Calculated properties

[DFT (r2SCAN)] NiSi₁₅(CN₂)₈N₁₆ (P1, #1): formation energy = -0.66 eV/atom
[DFT (r2SCAN)] Ag2MgGeSe4 (I-4): formation energy = -0.55 eV/atom